Formula; Space group; Theory; Voigt–Reuss–Hill shear modulus [GPa]; E_VRH [GPa]; Hill-averaged Poisson ratio; Longitudinal sound speed in the polycrystalline material [km/s]; Speed of sound (shear waves, polycrystal) [km/s]; Debye temperature (elastic) [K]
TiHfSe4; Imma; PET-MAD-S 1.6 (machine-learned potential); 28.56; 70.51; 0.234; 3.627; 2.136; 244.4